Simulation summary

compound; system; theory; result
gaseous SiCl2(SMe2); name: dichloro(dimethyl sulfide)silicon; ωB97M-V//ωB97X-D3(BJ); "contribution of silicon 3p atomic orbitals to the molecular orbital holding the excess electron in the dissociated anion 84 %; contribution of chlorine 3p atomic orbitals to the molecular orbital holding the excess electron in the dissociated anion 12 %; spatial extent (rms radius) of the excess-electron orbital in the fragmented anion 1.9 Å"
gaseous SiCl(NH3); name: amminechlorosilicon; ωB97M-V//ωB97X-D3(BJ); "contribution of silicon 3p atomic orbitals to the molecular orbital holding the excess electron in the dissociated anion 92 %; contribution of chlorine 3p atomic orbitals to the molecular orbital holding the excess electron in the dissociated anion 7 %; spatial extent (rms radius) of the excess-electron orbital in the fragmented anion 1.9 Å"
gaseous SiCl2(NHMe2); name: dichloro(dimethylamine)silicon; ωB97M-V//ωB97X-D3(BJ); "contribution of silicon 3p atomic orbitals to the molecular orbital holding the excess electron in the dissociated anion 88 %; contribution of chlorine 3p atomic orbitals to the molecular orbital holding the excess electron in the dissociated anion 8 %; spatial extent (rms radius) of the excess-electron orbital in the fragmented anion 1.9 Å"
gaseous SiH2(thf); name: dihydrido(tetrahydrofuran)silicon; ωB97M-V//ωB97X-D3(BJ); "contribution of silicon 3p atomic orbitals to the molecular orbital holding the excess electron in the dissociated anion 98 %; spatial extent (rms radius) of the excess-electron orbital in the fragmented anion 2.0 Å"
gaseous SiCl2(OH2); name: aquadichlorosilicon; ωB97M-V//ωB97X-D3(BJ); "contribution of silicon 3p atomic orbitals to the molecular orbital holding the excess electron in the dissociated anion 85 %; contribution of chlorine 3p atomic orbitals to the molecular orbital holding the excess electron in the dissociated anion 12 %; spatial extent (rms radius) of the excess-electron orbital in the fragmented anion 1.9 Å"